First-principles data

[transition-state theory on optB88-vdW//r2SCAN+rVV10] bare Ru(0001), reaction Hf(NMe2)4 → Hf(NMe2)3* + NMe2* (Hf(NMe2)4 = tetrakis(dimethylamido)hafnium) at a full inhibitor layer of p-toluidine (bound by toluidine → C7H8N* + ½ H2; 1.9 per nm²), 1.57 nm² cell, gas at 10 Pa (remark: not checked against measurements; from a constrained structure, not a true saddle; the inhibitors move aside, over an unknown barrier; the product can fall back, so it assumes a further step that takes 1 s; with estimated vibrations): log10 of the net turnover frequency in s⁻¹ at 150 °C, neglecting competing reactions = -15.0, log10 of the net turnover frequency in s⁻¹ at 250 °C, neglecting competing reactions = -16.0, log10 of the net turnover frequency in s⁻¹ at 350 °C, neglecting competing reactions = -16.6
[transition-state theory on r2SCAN+rVV10] Cu2O(100) slab with 5.6 bridge-bonded OH per nm² (native Cu oxide model), reaction HfCl4 → HfCl4* (between the inhibitors) at a full inhibitor layer of 3-hexyne (bound by hexyne + H* → C6H11*; 2.8 per nm²), supercell area 1.43 nm², p_gas = 10 Pa (remark: not checked against measurements; a lower path may exist; from a constrained structure, not a true saddle; the top may be a constrained point on the way into the layer; with estimated vibrations): log10 of the net turnover frequency in s⁻¹ at 150 °C, neglecting competing reactions = -4.7, log10 of the net turnover frequency in s⁻¹ at 250 °C, neglecting competing reactions = -1.3, log10 of the net turnover frequency in s⁻¹ at 350 °C, neglecting competing reactions = -0.6
[transition-state theory on r2SCAN+rVV10] bare W(110) surface, reaction [C4H9S]* + Mo(C6H6)2 → [C4H9S]Mo(C6H6)* + C6H6 at a full inhibitor layer of butanethiol (bound by BuSH → C4H9S* + ½ H2; 6.1 per nm²), less one molecule per cell,, supercell area 1.48 nm², p_gas = 10 Pa (remark: not checked against measurements; a spectator ligand has slipped on or left its metal; a structure isn't fully relaxed; from a constrained structure, not a true saddle; the reference layer relaxed to a lower form; the separated products may be too high; the top is only an upper limit; the top may be a constrained point on the way into the layer; with estimated vibrations): log10 of the net turnover frequency in s⁻¹ at 150 °C, neglecting competing reactions = -37.9, log10 of the net turnover frequency in s⁻¹ at 250 °C, neglecting competing reactions = -30.8, log10 of the net turnover frequency in s⁻¹ at 350 °C, neglecting competing reactions = -25.9
[transition-state theory on optB88-vdW//r2SCAN+rVV10] bare Cu(111) surface, reaction Ru(tmm)(CO)3 → Ru(tmm)(CO)2* + CO* (Ru(tmm)(CO)3 = tricarbonyl(trimethylenemethane)ruthenium), supercell area 0.88 nm², p_gas = 10 Pa (remark: r2SCAN+rVV10 missed its lab check on sticking probabilities; a lower, reacted state exists; an approximate top, which may be no true saddle; the product can fall back, so it assumes a further step that takes 1 s): log10 of the net turnover frequency in s⁻¹ at 150 °C, neglecting competing reactions = -0.8, log10 of the net turnover frequency in s⁻¹ at 250 °C, neglecting competing reactions = -2.6, log10 of the net turnover frequency in s⁻¹ at 350 °C, neglecting competing reactions = -4.3, log10 of the net turnover frequency in s⁻¹ at 450 °C, neglecting competing reactions = -5.5